Q: What does HSE06 at r2SCAN's lattice give for the Mg-C pair (Mg_{Si}–Cᵢ) in 4H-silicon carbide (space group #186) (4H polytype, charge -2, Cs symmetry)?
A: The carbon–carbon bond distance in the defect centre is 1.329 Å.